DFT results

HSE06 hybrid DFT gives SrNbSi2O7 in C2 a computed least direct gap of 2.39 eV.
r2SCAN meta-GGA gives TiHfSbAs in P-6m2, No. 187 a field gradient Vzz (Hf) of -4.76 ×10²¹ V/m², a field gradient's asymmetry (Hf) of 0.00, a quadrupole coupling size (Hf) of 388 MHz, a highest NQR line (Hf) of 83.1 MHz, a field gradient Vzz (Ti) of -1.49 ×10²¹ V/m² and a field gradient's asymmetry (Ti) of 0.00.